First-principles data

Formula	Symmetry	Functional	Result
In5AlP2As4	R3	DFT (LDA)	directional harmonic mean hole mass ⟨1/mh*⟩⁻¹ 0.079 m_0
SnMg2Cs2Te4	C2/m	r2SCAN+SOC	calculated band gap 1.42 eV